formula; symmetry; method; remark; result
Pd₅Sn; R32; DFT-HSE06; without LO-TO splitting; top zone-centre optical mode 202 cm⁻¹
ScNi₄Cu; F-43m; HISS; -; average DOS within approximately ±0.2 eV of the Fermi level 0.402 states/eV per atom